Simulation summary

formula	system	functional	remark	¹⁷O C_Q [MHz]
amorphous InGaZnO4	O atom (bonded to 1 In, 1 Ga and 1 Zn; 2.80 Å from the defect) at an O vacancy holding two H (charge 0; as two H on metals; the missing O was bonded to 2 In, 1 Ga and 1 Zn; nearest metals In at 2.1 Å, Zn at 2.2 Å, Ga at 2.3 Å, In at 2.6 Å and Zn at 3.0 Å)	HSE06 on r²SCAN geometries	such values missed their lab check; a learned potential made the glass	5.02